formula	space group	theory	formation energy [eV/atom]
tetragonal MnLaSi$_{3}$	I4mm, no. 107	HSE06	-0.10